DFT results

We ran HSE06 on Ti3Pd2PtGe2Si (space group Amm2, no. 38) (remark: doubtful: it includes the strain energy of another functional's geometry) and found that its energy of mixing from Ti3Pd3Ge2Si and Ti3Pt3Ge2Si in the P-62m structure is -3.908 meV/atom.